{"compound": "gaseous CF3SF5", "system": "name: trifluoromethylsulfur pentafluoride", "method": "G0W0@ωB97X-D3(BJ)//ωB97X-D3(BJ)", "remark": "not checked against measurements", "binding energy of the occupied level numbered 14 from the HOMO, degenerate sets counted once [eV]": 39.6}
{"compound": "gaseous Zn(MeCp)2", "system": "name: bis(methylcyclopentadienyl)zinc", "method": "G0W0@ωB97X-D3(BJ)//ωB97X-D3(BJ)", "remark": "not checked against measurements", "binding energy of the occupied level numbered 14 from the HOMO, degenerate sets counted once [eV]": 14.8, "binding energy of the occupied level numbered 15 from the HOMO, degenerate sets counted once [eV]": 16.0, "binding energy of the occupied level numbered 16 from the HOMO, degenerate sets counted once [eV]": 16.0, "binding energy of the occupied level numbered 17 from the HOMO, degenerate sets counted once [eV]": 16.4, "binding energy of the occupied level numbered 18 from the HOMO, degenerate sets counted once [eV]": 16.4, "binding energy of the occupied level numbered 19 from the HOMO, degenerate sets counted once [eV]": 16.5}